DFT results

Cd₄HgS₃Te₂ [#160] was studied in HSE06, where its V/N equals 29.3 Å3/atom.
Within HISS, In₃Ga₂AlAs₆ [#115] is found to have a computed band gap of 1.29 eV.
CsAg₂TlCl₄ [#10] was studied in r2SCAN, where its average nearest-neighbor distance at the 6-coordinate Ag site equals 2.824 Å.
Within LDA, LuCoPO [#129] is found to have a density of states within about 0.2 eV of the Fermi energy of 0.388 states/eV per atom, a spin polarization near the Fermi level of 2.89 % and a maximum atom-resolved spin moment of 0.396 μB.